{"formula": "half-Heusler BiNiLu", "case": "ε_biax = -0.5% in the (001) plane", "xc": "MACE-MPA-0+D3(BJ) (machine-learned potential)", "wavenumber of the lowest-lying optical phonon at the Brillouin zone centre (negative if imaginary) [cm-1]": 134.2}
{"formula": "BN", "sg": "Fmm2", "case": "under 2 GPa", "xc": "DFT (LDA)", "wavenumber of the lowest-lying optical phonon at the Brillouin zone centre (negative if imaginary) [cm-1]": 742.2}
{"formula": "gray tin (Sn)", "case": "ε_biax = -1.5% in the (001) plane", "xc": "PET-OMat-S (machine-learned potential)", "wavenumber of the lowest-lying optical phonon at the Brillouin zone centre (negative if imaginary) [cm-1]": 180.3}
{"formula": "CuPt-ordered GaInP2", "case": "+1% uniaxial strain parallel to [0001]", "xc": "PET-OMat-S (machine-learned potential)", "wavenumber of the lowest-lying optical phonon at the Brillouin zone centre (negative if imaginary) [cm-1]": 59.10}
{"formula": "YSc2N3", "sg": "P-3m1", "xc": "PET-OMAD-S+D3(BJ) (machine-learned potential)", "wavenumber of the lowest-lying optical phonon at the Brillouin zone centre (negative if imaginary) [cm-1]": 159.7}
{"formula": "GaS", "case": "free-standing 2D crystal, +1% in-plane uniaxial strain perpendicular to the shortest lattice vector", "xc": "DFT-PBE", "wavenumber of the lowest-lying optical phonon at the Brillouin zone centre (negative if imaginary) [cm-1]": 67.50}
{"formula": "GeScGaSe4", "sg": "I-4m2", "xc": "PET-OMat-S (machine-learned potential)", "wavenumber of the lowest-lying optical phonon at the Brillouin zone centre (negative if imaginary) [cm-1]": -62.14}
{"formula": "ZrSnSe4", "sg": "P-3m1", "xc": "DFT (LDA)", "wavenumber of the lowest-lying optical phonon at the Brillouin zone centre (negative if imaginary) [cm-1]": 27.95}
{"formula": "Ru2CrLi", "sg": "Fm-3m", "case": "ε_biax = +1% in the (001) plane", "xc": "DFT-r2SCAN", "wavenumber of the lowest-lying optical phonon at the Brillouin zone centre (negative if imaginary) [cm-1]": 102.4}
{"formula": "Al4P3As", "sg": "Amm2", "case": "+1.2% uniaxial strain parallel to [010]", "xc": "DFT-PBEsol", "wavenumber of the lowest-lying optical phonon at the Brillouin zone centre (negative if imaginary) [cm-1]": 83.18}
{"formula": "theta-Ga2Cu", "xc": "PET-OMat-S (machine-learned potential)", "wavenumber of the lowest-lying optical phonon at the Brillouin zone centre (negative if imaginary) [cm-1]": 55.57}
{"formula": "Ge2Zn3As2O2", "sg": "I4/mmm", "xc": "DFT-PBEsol", "wavenumber of the lowest-lying optical phonon at the Brillouin zone centre (negative if imaginary) [cm-1]": -264.2}
{"formula": "CsMgF3", "sg": "Pm-3m", "case": "+1.6% biaxial strain in the (001) plane", "xc": "DFT-PBEsol", "wavenumber of the lowest-lying optical phonon at the Brillouin zone centre (negative if imaginary) [cm-1]": 144.9, "average ε∞": 2.476, "mean long-wavelength refractive index": 1.574, "extraordinary minus ordinary refractive index": 0.000}
{"formula": "Zn2SSe", "sg": "Pmn2_1", "xc": "DFT-PBEsol", "wavenumber of the lowest-lying optical phonon at the Brillouin zone centre (negative if imaginary) [cm-1]": 54.80}
{"formula": "AlGaCu2O4", "sg": "P-3m1", "xc": "DFT-PBEsol", "wavenumber of the lowest-lying optical phonon at the Brillouin zone centre (negative if imaginary) [cm-1]": 60.99, "average ε∞": 5.787}
{"formula": "HgCuPb2O4", "sg": "P4/mmm", "xc": "MACE-MPA-0 (machine-learned potential)", "wavenumber of the lowest-lying optical phonon at the Brillouin zone centre (negative if imaginary) [cm-1]": -100.8}
{"formula": "AgYOS", "sg": "Pmm2", "xc": "SevenNet-0+D3(BJ) (machine-learned potential)", "wavenumber of the lowest-lying optical phonon at the Brillouin zone centre (negative if imaginary) [cm-1]": 77.27}
{"formula": "AlSc2Y3N6", "sg": "P3m1", "xc": "MACE-MPA-0 (machine-learned potential)", "wavenumber of the lowest-lying optical phonon at the Brillouin zone centre (negative if imaginary) [cm-1]": 78.51}
{"formula": "VNa2F6", "sg": "P-31m", "xc": "PET-OMat-S (machine-learned potential)", "wavenumber of the lowest-lying optical phonon at the Brillouin zone centre (negative if imaginary) [cm-1]": 51.31}
{"formula": "alpha-Ta2C", "sg": "P-3m1", "xc": "DFT-PBEsol", "wavenumber of the lowest-lying optical phonon at the Brillouin zone centre (negative if imaginary) [cm-1]": 128.8}
{"formula": "Ga2PSb", "sg": "P3m1", "xc": "DFT (LDA)", "wavenumber of the lowest-lying optical phonon at the Brillouin zone centre (negative if imaginary) [cm-1]": 50.70}
{"formula": "Sn2Cu2AuAg3", "sg": "Amm2", "xc": "PET-OMat-S (machine-learned potential)", "wavenumber of the lowest-lying optical phonon at the Brillouin zone centre (negative if imaginary) [cm-1]": 42.58}
{"formula": "ScLiF4", "sg": "R-3m", "case": "keeping the LiGaF4 lattice", "xc": "SevenNet-0 (machine-learned potential)", "wavenumber of the lowest-lying optical phonon at the Brillouin zone centre (negative if imaginary) [cm-1]": 44.90}
{"formula": "AgPtLa2Ge2", "sg": "P-6m2", "xc": "PET-OMAD-S (machine-learned potential)", "wavenumber of the lowest-lying optical phonon at the Brillouin zone centre (negative if imaginary) [cm-1]": 50.15}